Formula  Space group  Method  E_f [eV/atom]  lab value
TlSe  Fm-3m, #225  r²SCAN+rVV10  -0.34  TlSe (I4/mcm): formation enthalpy -61.3 kJ/mol, or -0.318 eV/atom (298 K)